Simulation summary

[transition-state theory on r2SCAN+rVV10] clean tungsten (110) surface, HfCl4 adsorbed on a full inhibitor layer of HCOOH (bound by HCOOH → CHO2* + ½ H2; 7.4 per nm²), lateral cell area 1.48 nm², under 10 Pa of gas (remark: not checked against measurements; with estimated vibrations): log10(equilibrium coverage) of the molecularly adsorbed species at 250 °C, as a fraction of sites and with reactions neglected = 0.0
[transition-state theory on r2SCAN+rVV10] amorphous HfO2 with 6.7 OH per 100 Å² of surface, tricarbonyl(trimethylenemethane)ruthenium adsorbed on a full inhibitor layer of (dimethylamino)trimethylsilane (bound by SiMe3(NMe2) + H* → SiC3H9* + C2H7N; 2.5 per nm²), lateral cell area 1.19 nm², under 10 Pa of gas (remark: not checked against measurements; one patch of a glass that a learned potential made; with estimated vibrations): log10(equilibrium coverage) of the molecularly adsorbed species at 250 °C, as a fraction of sites and with reactions neglected = -7.5
[transition-state theory on r2SCAN+rVV10] clean copper (111) surface, RuO4 adsorbed on a full inhibitor layer of 1,3-dimethylimidazol-2-ylidene (bound by IMe → C5H7N2* + ½ H2; 3.4 per nm²), less one molecule per cell,, lateral cell area 1.48 nm², under 10 Pa of gas (remark: not checked against measurements; the inhibitors move aside, over an unknown barrier; with estimated vibrations): log10(equilibrium coverage) of the molecularly adsorbed species at 250 °C, as a fraction of sites and with reactions neglected = 0.0
[transition-state theory on rev-vdW-DF2//r2SCAN+rVV10] clean ruthenium (0001) surface, tetrakis(ethylmethylamido)hafnium adsorbed on a full inhibitor layer of trimethoxy(propyl)silane (bound by Si(nPr)(OMe)3 → SiC6H15O3* + ½ H2; 1.9 per nm²), lateral cell area 1.57 nm², under 10 Pa of gas (remark: not checked against measurements; with estimated vibrations): log10(equilibrium coverage) of the molecularly adsorbed species at 250 °C, as a fraction of sites and with reactions neglected = -10.2
[transition-state theory on optB88-vdW//r2SCAN+rVV10] clean (100) surface of TiN, (1-ethyl-1,4-cyclohexadiene)(ethylbenzene)ruthenium adsorbed on a full inhibitor layer of butanal (bound by butanal → C4H7O* + ½ H2; 5.6 per nm²), less one molecule per cell,, lateral cell area 1.78 nm², under 10 Pa of gas (remark: not checked against measurements; with estimated vibrations): log10(equilibrium coverage) of the molecularly adsorbed species at 250 °C, as a fraction of sites and with reactions neglected = -7.2
[transition-state theory on rev-vdW-DF2//r2SCAN+rVV10] amorphous SiO2 with 4.1 OH per 100 Å² of surface, Mo(CO)6 adsorbed on a full inhibitor layer of trimethoxy(propyl)silane (bound by Si(nPr)(OMe)3 + H* → SiC5H13O2* + CH4O; 2.8 per nm²), less one molecule per cell,, lateral cell area 1.45 nm², under 10 Pa of gas (remark: not checked against measurements; one patch of a glass that a learned potential made; the slab has a lower form; with estimated vibrations): log10(equilibrium coverage) of the molecularly adsorbed species at 250 °C, as a fraction of sites and with reactions neglected = -7.9
[transition-state theory on ωB97M-V//r2SCAN+rVV10] amorphous Si3N4 with 4.3 NH2 and 4.3 NH per nm², tricarbonyl(trimethylenemethane)ruthenium adsorbed on a full inhibitor layer of methanesulfonic acid (bound by MeSO3H + NH2* → CH3SO3* + NH3; 3.4 per nm²), less one molecule per cell,, 1.16 nm² cell, gas at 10 Pa (remark: not checked against measurements; one patch of a glass that a learned potential made; the slab has a lower form; with estimated vibrations): log10(equilibrium coverage) of the molecularly adsorbed species at 250 °C, as a fraction of sites and with reactions neglected = -7.6
[transition-state theory on rev-vdW-DF2//r2SCAN+rVV10] pristine C54-TiSi2(001), HfCl4 adsorbed, lateral cell area 1.57 nm², under 10 Pa of gas (remark: not checked against measurements; the slab has a lower form): log10(equilibrium coverage) of the molecularly adsorbed species at 250 °C, as a fraction of sites and with reactions neglected = 0.0
[transition-state theory on optB88-vdW//r2SCAN+rVV10] Cu2O(100) with 5.6 bridging OH per nm² (a model of copper's native oxide), tricarbonyl(trimethylenemethane)ruthenium adsorbed on a full inhibitor layer of 3-hexyne (bound by hexyne + H* → C6H11*; 2.8 per nm²), 1.43 nm² cell, gas at 10 Pa (remark: not checked against measurements; with estimated vibrations): log10(equilibrium coverage) of the molecularly adsorbed species at 250 °C, as a fraction of sites and with reactions neglected = -8.1
[transition-state theory on HSE06-D3(BJ)//r2SCAN+rVV10] amorphous TiO2 with 4.1 OH per 100 Å² of surface, tricarbonyl(trimethylenemethane)ruthenium adsorbed on a full inhibitor layer of acetylacetone (enol) (bound by Hacac + OH* → C5H7O2* + H2O; 2.0 per nm²), lateral cell area 1.46 nm², under 10 Pa of gas (remark: not checked against measurements; one patch of a glass that a learned potential made; with estimated vibrations): log10(equilibrium coverage) of the molecularly adsorbed species at 250 °C, as a fraction of sites and with reactions neglected = -5.5
[transition-state theory on ωB97M-V//r2SCAN+rVV10] amorphous Al2O3 with 7.2 OH per nm², C6H6 adsorbed, 1.11 nm² cell, gas at 10 Pa (remark: not checked against measurements; includes a surface proton's move; one patch of a glass that a learned potential made; the slab has a lower form): log10(equilibrium coverage) of the molecularly adsorbed species at 250 °C, as a fraction of sites and with reactions neglected = -5.0
[transition-state theory on r2SCAN+rVV10] clean molybdenum (110) surface, Mo(C6H6)2 adsorbed on a full inhibitor layer of acetic acid (bound by AcOH → C2H3O* + O* + ½ H2; 3.9 per nm²), less one molecule per cell,, lateral cell area 1.54 nm², under 10 Pa of gas (remark: not checked against measurements; a structure isn't fully relaxed; with estimated vibrations): log10(equilibrium coverage) of the molecularly adsorbed species at 250 °C, as a fraction of sites and with reactions neglected = -2.4
[transition-state theory on rev-vdW-DF2//r2SCAN+rVV10] clean (110) surface of NiAl, tetrakis(dimethylamido)hafnium adsorbed on a full inhibitor layer of aniline (bound by aniline → C6H6N* + ½ H2; 4.3 per nm²), lateral cell area 0.92 nm², under 10 Pa of gas (remark: not checked against measurements; with estimated vibrations): log10(equilibrium coverage) of the molecularly adsorbed species at 250 °C, as a fraction of sites and with reactions neglected = -9.6
[transition-state theory on rev-vdW-DF2//r2SCAN+rVV10] clean cobalt (0001) surface, HfCl4 adsorbed on a full inhibitor layer of butanethiol (bound by BuSH → C4H9S* + ½ H2; 6.1 per nm²), less one molecule per cell,, lateral cell area 1.47 nm², under 10 Pa of gas (remark: not checked against measurements; with estimated vibrations): log10(equilibrium coverage) of the molecularly adsorbed species at 250 °C, as a fraction of sites and with reactions neglected = -9.8
[transition-state theory on r2SCAN+rVV10] amorphous MoO3 with 4.1 OH per nm² (a model of molybdenum's native oxide), bis(cyclopentadienyl)dihydridomolybdenum adsorbed, 1.46 nm² cell, gas at 10 Pa (remark: not checked against measurements; one patch of a glass that a learned potential made): log10(equilibrium coverage) of the molecularly adsorbed species at 250 °C, as a fraction of sites and with reactions neglected = 0.0
[transition-state theory on optB88-vdW//r2SCAN+rVV10] bare Si(100), with buckled dimers (p(2×2)), (tert-butyl)phosphine adsorbed, 1.18 nm² cell, gas at 10 Pa (remark: not checked against measurements): log10(equilibrium coverage) of the molecularly adsorbed species at 250 °C, as a fraction of sites and with reactions neglected = 0.0